Simulation summary

Y2MnFe (R3m) by r²SCAN+rVV10 → atomic volume 23.7 Å³/atom
Cu2TeS3(0 1 0) (Cc), CuS termination above S, from the bulk band edges by r²SCAN → electron affinity (EA) 3.92 eV